C (space group #227), Be–Be defect pair (BeC–BeC), Q = +1, S = 1/2, point group ~Cs by r2SCAN on HSE06 geometries -> net spin on all the Be atoms 0.08 electrons, net spin on all the C atoms 0.92 electrons